Computed values

* the gas-phase reaction MoOCl4 + Si(NH2)(OSiH3)3 → MoO(NH2)Cl3 + SiCl(OSiH3)3, second reactant: a molecular model of an amino group on oxide; surface modeled: silicon oxynitride: transition-state theory with Eckart tunneling on r²SCAN-D4//ωB97X-D3(BJ) (remark: not checked against measurements) log₁₀[k_∞(100 °C)/(cm³ molec⁻¹ s⁻¹)] -22.3, log₁₀[k_∞(200 °C)/(cm³ molec⁻¹ s⁻¹)] -21.4, log₁₀[k_∞(300 °C)/(cm³ molec⁻¹ s⁻¹)] -20.7, log₁₀[k_∞(400 °C)/(cm³ molec⁻¹ s⁻¹)] -20.3
* reaction SiCl(CH₃)₃(g) + Si₂H₆(g) → CH₃SiCl(CH₃)SiH₃(g) + SiH₃CH₃(g): transition-state theory with Eckart tunneling on PBE0-D3(BJ)//ωB97X-D3(BJ) (remark: not checked against measurements) log₁₀[k_∞(100 °C)/(cm³ molec⁻¹ s⁻¹)] -59.8, log₁₀[k_∞(200 °C)/(cm³ molec⁻¹ s⁻¹)] -50.4, log₁₀[k_∞(300 °C)/(cm³ molec⁻¹ s⁻¹)] -44.3, log₁₀[k_∞(400 °C)/(cm³ molec⁻¹ s⁻¹)] -39.9
* the gas-phase reaction Al(CH3CH(CH3)O)(CH3)2 + cyclo[CH2SiH2CH2SiH2] → Al(CH2SiH2CH2SiH2OCH(CH3)2)(CH3)2, second reactant: a molecular model of a carbosilane ring of two Si; surface modeled: a low-k organosilicate: transition-state theory with Eckart tunneling on PW6B95-D3(BJ)//ωB97X-D3(BJ) (remark: not checked against measurements; another of the model's groups binds in the highest saddle, which may lie too low; overstated, as the saddle lies below the reactants) log₁₀[k_∞(100 °C)/(cm³ molec⁻¹ s⁻¹)] -15.7, log₁₀[k_∞(200 °C)/(cm³ molec⁻¹ s⁻¹)] -15.8, log₁₀[k_∞(300 °C)/(cm³ molec⁻¹ s⁻¹)] -15.9, log₁₀[k_∞(400 °C)/(cm³ molec⁻¹ s⁻¹)] -15.9
* the gas-phase protolysis Rh(MeCp)(chd) + HCl → Rh(chd)Cl + MeCpH, MeCpH: 1-methylcyclopentadiene, chd: 1,3-cyclohexadiene: transition-state theory with Eckart tunneling on PW6B95-D3(BJ)//ωB97X-D3(BJ) (remark: the same calculation in ωB97M-V missed its lab check on rates) log₁₀[k_∞(100 °C)/(cm³ molec⁻¹ s⁻¹)] -25.8, log₁₀[k_∞(200 °C)/(cm³ molec⁻¹ s⁻¹)] -23.2, log₁₀[k_∞(300 °C)/(cm³ molec⁻¹ s⁻¹)] -21.5, log₁₀[k_∞(400 °C)/(cm³ molec⁻¹ s⁻¹)] -20.3
* abstraction ScBr₃(g) + H(g) → ScBr₂(g) + HBr(g): transition-state theory with Eckart tunneling on CCSD(T)//ωB97X-D3(BJ) (remark: not checked against measurements; in ωB97M-V at 300 °C it's limited by the products' separation, so only an upper bound; overstated, as the saddle lies below the reactants; its basis overbinds saddles with such heavy atoms, so the barrier is probably too low) log₁₀[k_∞(100 °C)/(cm³ molec⁻¹ s⁻¹)] -18.9, log₁₀[k_∞(200 °C)/(cm³ molec⁻¹ s⁻¹)] -16.5, log₁₀[k_∞(300 °C)/(cm³ molec⁻¹ s⁻¹)] -14.9, log₁₀[k_∞(400 °C)/(cm³ molec⁻¹ s⁻¹)] -13.8
* the gas-phase reaction Ru(dmbd)(CO)2 + cyclo[NHSiH2NHSiH2] → RuH(cyclo[NSiH2NHSiH2])(dmbd)(CO)2, second reactant: a molecular model of a silazane ring of two Si; surface modeled: silicon nitride; dmbd: 2,3-dimethylbutadiene: transition-state theory with Eckart tunneling on ωB97M-V//ωB97X-D3(BJ) (remark: not checked against measurements; the pair has a much lower bound form, so the molecule may stay on the site instead; a structure keeps a stray imaginary mode; part of the path wasn't followed, so the barrier may be higher) log₁₀[k_∞(100 °C)/(cm³ molec⁻¹ s⁻¹)] -23.4, log₁₀[k_∞(200 °C)/(cm³ molec⁻¹ s⁻¹)] -21.8, log₁₀[k_∞(300 °C)/(cm³ molec⁻¹ s⁻¹)] -20.7, log₁₀[k_∞(400 °C)/(cm³ molec⁻¹ s⁻¹)] -19.9
* the gas-phase oxidative addition RhCl(PF3) + H2O → RhH(OH)Cl(PF3): transition-state theory with Eckart tunneling on PW6B95-D3(BJ)//ωB97X-D3(BJ) (remark: the same calculation in ωB97M-V missed its lab check on rates; needs a change of spin, so may be far slower; may be far slower at low pressure) decadic logarithm of the infinite-pressure rate coefficient in cm³ s⁻¹ molecule⁻¹ for the singlet route at 100 °C -17.9, decadic logarithm of the infinite-pressure rate coefficient in cm³ s⁻¹ molecule⁻¹ for the singlet route at 200 °C -17.1, decadic logarithm of the infinite-pressure rate coefficient in cm³ s⁻¹ molecule⁻¹ for the singlet route at 300 °C -16.4, decadic logarithm of the infinite-pressure rate coefficient in cm³ s⁻¹ molecule⁻¹ for the singlet route at 400 °C -15.9
* gas-phase oxidative addition Rh(C2H4)Cp + CH3OH → RhH(C2H4)(CH3O)Cp: transition-state theory with Eckart tunneling on PW6B95-D3(BJ)//ωB97X-D3(BJ) (remark: the same calculation in ωB97M-V missed its lab check on rates; may be far slower at low pressure) log₁₀[k_∞(100 °C)/(cm³ molec⁻¹ s⁻¹)] -18.8, log₁₀[k_∞(200 °C)/(cm³ molec⁻¹ s⁻¹)] -18.0, log₁₀[k_∞(300 °C)/(cm³ molec⁻¹ s⁻¹)] -17.4, log₁₀[k_∞(400 °C)/(cm³ molec⁻¹ s⁻¹)] -16.9
* gas-phase reaction SiCl(CH3)3 + cyclo[OSiH2OSiH2OSiH2] → Si(CH3)3(OSiH2OSiH2OSiH2Cl), second reactant: a molecular model of a siloxane ring of three Si; surface modeled: silica: transition-state theory with Eckart tunneling on r²SCAN-D4//ωB97X-D3(BJ) (remark: not checked against measurements; part of the path wasn't followed, so the barrier may be higher) log₁₀[k_∞(100 °C)/(cm³ molec⁻¹ s⁻¹)] -36.0, log₁₀[k_∞(200 °C)/(cm³ molec⁻¹ s⁻¹)] -31.6, log₁₀[k_∞(300 °C)/(cm³ molec⁻¹ s⁻¹)] -28.7, log₁₀[k_∞(400 °C)/(cm³ molec⁻¹ s⁻¹)] -26.6
* the gas-phase oxygen transfer Ir(acac)(CO) + N2O → IrO(acac)(CO) + N2, acac: acetylacetonate: transition-state theory with Eckart tunneling on PW6B95-D3(BJ)//ωB97X-D3(BJ) (remark: the same calculation in ωB97M-V missed its lab check on rates; needs a change of spin, so may be far slower; strong spin-orbit coupling is left out) decadic logarithm of the infinite-pressure rate coefficient in cm³ s⁻¹ molecule⁻¹ for the singlet route at 100 °C -17.4, decadic logarithm of the infinite-pressure rate coefficient in cm³ s⁻¹ molecule⁻¹ for the singlet route at 200 °C -16.7, decadic logarithm of the infinite-pressure rate coefficient in cm³ s⁻¹ molecule⁻¹ for the singlet route at 300 °C -16.2, decadic logarithm of the infinite-pressure rate coefficient in cm³ s⁻¹ molecule⁻¹ for the singlet route at 400 °C -15.8
* the gas-phase abstraction ZnCl2 + CH3 → ZnCl + CH3Cl: transition-state theory with Eckart tunneling on r²SCAN-D4//ωB97X-D3(BJ) log₁₀[k_∞(100 °C)/(cm³ molec⁻¹ s⁻¹)] -23.4, log₁₀[k_∞(200 °C)/(cm³ molec⁻¹ s⁻¹)] -20.8, log₁₀[k_∞(300 °C)/(cm³ molec⁻¹ s⁻¹)] -19.2, log₁₀[k_∞(400 °C)/(cm³ molec⁻¹ s⁻¹)] -18.0
* gas-phase reaction MoO₂Br₂ + CH₃OH → MoO₂(CH₃O)Br + HBr: transition-state theory with Eckart tunneling on PBE0-D3(BJ)//ωB97X-D3(BJ) (remark: the same calculation in ωB97M-V missed its lab check on rates) log₁₀[k_∞(100 °C)/(cm³ molec⁻¹ s⁻¹)] -18.7, log₁₀[k_∞(200 °C)/(cm³ molec⁻¹ s⁻¹)] -17.8, log₁₀[k_∞(300 °C)/(cm³ molec⁻¹ s⁻¹)] -17.1, log₁₀[k_∞(400 °C)/(cm³ molec⁻¹ s⁻¹)] -16.6
* gas-phase reaction Ru(C2H5)Cp(CO) + Si(OH)3(Si(OH)3) → Ru(Si(OH)3)2(C2H5)Cp(CO), second reactant: a molecular model of an oxygen vacancy, which is an Si-Si bond; surface modeled: silica: transition-state theory with Eckart tunneling on PW6B95-D3(BJ)//ωB97X-D3(BJ) (remark: not checked against measurements) log₁₀[k_∞(100 °C)/(cm³ molec⁻¹ s⁻¹)] -26.1, log₁₀[k_∞(200 °C)/(cm³ molec⁻¹ s⁻¹)] -24.2, log₁₀[k_∞(300 °C)/(cm³ molec⁻¹ s⁻¹)] -23.0, log₁₀[k_∞(400 °C)/(cm³ molec⁻¹ s⁻¹)] -22.2
* gas-phase reaction WCl5 + cyclo[OSiH2OSiH2] → W(OSiH2OSiH2Cl)Cl4, second reactant: a molecular model of a siloxane ring of two Si; surface modeled: silica: transition-state theory with Eckart tunneling on r²SCAN-D4//ωB97X-D3(BJ) (remark: not checked against measurements; overstated, as the saddle lies below the reactants; strong spin-orbit coupling is left out) log₁₀[k_∞(100 °C)/(cm³ molec⁻¹ s⁻¹)] -9.6, log₁₀[k_∞(200 °C)/(cm³ molec⁻¹ s⁻¹)] -9.8, log₁₀[k_∞(300 °C)/(cm³ molec⁻¹ s⁻¹)] -10.3, log₁₀[k_∞(400 °C)/(cm³ molec⁻¹ s⁻¹)] -10.9
* the gas-phase oxidative addition CuI + NH3 → CuH(NH2)I: transition-state theory with Eckart tunneling on PW6B95-D3(BJ)//ωB97X-D3(BJ) (remark: the same calculation in ωB97M-V missed its lab check on rates; needs a change of spin, so may be far slower; may be far slower at low pressure; the pair may be trapped as a complex; a path in another spin may be far faster) log10(k_∞/cm³ molecule⁻¹ s⁻¹) at 100 °C on the triplet surface -49.5, log10(k_∞/cm³ molecule⁻¹ s⁻¹) at 200 °C on the triplet surface -41.7, log10(k_∞/cm³ molecule⁻¹ s⁻¹) at 300 °C on the triplet surface -36.4, log10(k_∞/cm³ molecule⁻¹ s⁻¹) at 400 °C on the triplet surface -32.7
* gas-phase abstraction Ir(MeCp)(cod) + H → Ir(cyclo[C(CH2)CHCHCHCH])(cod) + H2, cod: 1,5-cyclooctadiene: transition-state theory with Eckart tunneling on r²SCAN-D4//ωB97X-D3(BJ) (remark: not checked against measurements) log₁₀[k_∞(100 °C)/(cm³ molec⁻¹ s⁻¹)] -11.2, log₁₀[k_∞(200 °C)/(cm³ molec⁻¹ s⁻¹)] -11.1, log₁₀[k_∞(300 °C)/(cm³ molec⁻¹ s⁻¹)] -11.1, log₁₀[k_∞(400 °C)/(cm³ molec⁻¹ s⁻¹)] -11.0